DFT results

With r²SCAN, we obtain for As1 S3 Sc4 (space group R3̄m, #166) a ρ of 3.96 g/cc, an E_hull (compound itself excluded from the hull) of 14 meV atom⁻¹, a crystal binding energy relative to isolated atoms of 5.47 eV atom⁻¹ and an electronic density of states at the Fermi level N(EF) of 0.45 per eV per atom.

Calculations on Ca1 O7 P2 V1 (space group P1̄, #2) with r2SCAN+U yield a formation energy from the elements of -2.79 eV atom⁻¹.